## tetragonal Fe7Co5PtNi [P4mm, No. 99]
r²SCAN results
density of states within about 0.4 eV of the Fermi level: 0.599 states/eV per atom
spin polarisation near the Fermi level: -58.12 %
largest spin moment on one atom: 3.109 μB

## orthorhombic Fe5Ni6Al [Immm, No. 71], ε_[001] = +1.5%, uniaxial
r²SCAN results
density of states within about 0.4 eV of the Fermi level: 0.587 states/eV per atom
spin polarisation near the Fermi level: -48.84 %
largest spin moment on one atom: 2.950 μB

## PtAgB2F8 [P-3m1]
mBEEF results
density of states within about 0.4 eV of the Fermi level: 0.494 states/eV per atom

## monoclinic Hf6AlGa2N3 [C2/m, No. 12]
HSE results
density of states within about 0.4 eV of the Fermi level: 0.287 states/eV per atom

## Y4Co2Sn5 [C2/m]
HSE results
density of states within about 0.4 eV of the Fermi level: 0.437 states/eV per atom

## hexagonal Zr2Fe3Co [P63/mmc, No. 194], with the lattice vectors of Nb2Fe3Co
N12 results
density of states within about 0.4 eV of the Fermi level: 1.181 states/eV per atom
spin polarisation near the Fermi level: -1.19 %
largest spin moment on one atom: 0.665 μB

## tetragonal ZrNbAg12Sb2 [I4/mmm, No. 139]
GGA-PBEsol results
density of states within about 0.4 eV of the Fermi level: 0.674 states/eV per atom
shear modulus (Hill average): 21.46 GPa
Young's modulus (Hill average): 60.39 GPa
elastic constant C11: 118.7 GPa
elastic constant C12: 102.6 GPa
elastic constant C13: 100.2 GPa

## orthorhombic Ba6Zn2HgIn3 [Immm, No. 71]
WC results
density of states within about 0.4 eV of the Fermi level: 0.762 states/eV per atom